Within r²SCAN, a Ge dangling bond (backed by two Si and one Ge) with added H near the interface of SiO2 on relaxed Si0.75Ge0.25(001) (0.9 Å deep in Si0.75Ge0.25, measured from interface 1) (remark: one site in one model; a lower structure may be missing; the same calculation in HSE06 missed its lab check) is found to have a binding energy (positive if bound) relative to interstitial H 8.6 Å into the Si0.75Ge0.25 (Fermi level at the VBM of Si0.75Ge0.25) of 2.16 eV, a binding energy (positive if bound) relative to interstitial H 8.6 Å into the Si0.75Ge0.25 (Fermi level at mid-gap of Si0.75Ge0.25) of 2.39 eV and a binding energy (positive if bound) relative to interstitial H 8.6 Å into the Si0.75Ge0.25 (Fermi level at the CBM of Si0.75Ge0.25) of 1.73 eV.